At the r2SCAN meta-GGA level, Ga3N2As (space group P3m1) (-0.5% biaxial strain in the (0001) plane) shows an out-of-plane strain normal to (0001) of 0.237 %.

At the GGA-PBEsol level, ordered Mg0.25Zn0.75O (space group P3m1, trigonal) (+2% biaxial strain parallel to (0001)) shows an out-of-plane strain normal to (0001) of -2.256 %.

According to PBE+D3(BJ), 1T-tin diselenide (space group P-3m1, trigonal) (+2.4% biaxial strain parallel to (0001)) has an out-of-plane strain normal to (0001) of -3.063 %.

According to GGA-PBE, Ti3Hf2C2N3 (space group R3m, rhombohedral) (+1.2% biaxial strain parallel to (0001)) has an out-of-plane strain normal to (0001) of -0.647 %.

At the PBE+D3(BJ) level, rhombohedral SbI3 (space group R-3) (+0.5% biaxial strain in the (0001) plane) shows an out-of-plane strain normal to (0001) of -0.312 %.

According to r2SCAN meta-GGA, VNbCN (space group P3m1, trigonal) (+1.5% biaxial strain parallel to (0001)) has an out-of-plane strain normal to (0001) of -0.705 %.

According to PBE+D3(BJ), PbSnAs2 (space group R3m, rhombohedral) (+1.6% biaxial strain parallel to (0001)) has an out-of-plane strain normal to (0001) of -1.178 %.

At the GGA-PBEsol level, Mg2GeSiO6 (space group R3, rhombohedral) (+2% biaxial strain parallel to (0001)) shows an out-of-plane strain normal to (0001) of -0.983 %.

According to GGA-PBEsol, bismuth monotelluride (space group R-3m, rhombohedral) (+0.75% biaxial strain parallel to (0001)) has an out-of-plane strain normal to (0001) of -1.474 %.

At the GGA-PBEsol level, Na5Cl4Br (space group R-3m) (-1.5% biaxial strain in the (0001) plane) shows an out-of-plane strain normal to (0001) of 1.335 %.

According to GGA-PBE, HfNbN2 (space group P-6m2, hexagonal) (+1.5% biaxial strain parallel to (0001)) has an out-of-plane strain normal to (0001) of -0.783 %.

According to PBE+D3(BJ), titanium disulfide (space group P-3m1, trigonal) (+0.5% biaxial strain parallel to (0001)) has an out-of-plane strain normal to (0001) of -0.199 %.

According to GGA-PBEsol, BiRuO3 (space group R3c, rhombohedral) (-3% biaxial strain parallel to (0001)) has an out-of-plane strain normal to (0001) of 4.926 %.

According to GGA-PBEsol, wurtzite indium arsenide (space group P63mc, hexagonal) (-1% biaxial strain parallel to (0001)) has an out-of-plane strain normal to (0001) of 0.581 %.

According to GGA-PBEsol, GaAlAsSb (space group P3m1, trigonal) (+1% biaxial strain parallel to (0001)) has an out-of-plane strain normal to (0001) of -0.444 %.

At the r2SCAN meta-GGA level, PbCdSe2 (space group R-3m, rhombohedral) (+3% biaxial strain parallel to (0001)) shows an out-of-plane strain normal to (0001) of -2.947 %.

At the GGA-PBEsol level, TaNbMoP3 (space group P3m1) (-1% biaxial strain in the (0001) plane) shows an out-of-plane strain normal to (0001) of 0.771 %.

At the PBE+D3(BJ) level, TaNbSSe3 (space group P3m1) (+1.5% biaxial strain in the (0001) plane) shows an out-of-plane strain normal to (0001) of -0.688 %.

According to GGA-PBEsol, Si6CGe5 (space group P3m1, trigonal) (-3% biaxial strain parallel to (0001)) has an out-of-plane strain normal to (0001) of 1.366 %.

At the GGA-PBEsol level, ordered In0.5Ga0.5P (space group P3m1, trigonal) (-2.4% biaxial strain parallel to (0001)) shows an out-of-plane strain normal to (0001) of 1.160 %.

At the GGA-PBEsol level, Cr2MnSb3 (space group P-3m1, trigonal) (+1% biaxial strain parallel to (0001)) shows an out-of-plane strain normal to (0001) of -0.685 %.

At the GGA-PBEsol level, LiGaGe (space group P63mc, hexagonal) (-2% biaxial strain parallel to (0001)) shows an out-of-plane strain normal to (0001) of 0.853 %.

According to GGA-PBEsol, GaAl2N3 (space group P3m1, trigonal) (+0.5% biaxial strain parallel to (0001)) has an out-of-plane strain normal to (0001) of -0.276 %.

According to GGA-PBEsol, EuMg2Bi2 (space group P-3m1, trigonal) (+0.8% biaxial strain parallel to (0001)) has an out-of-plane strain normal to (0001) of -0.595 %.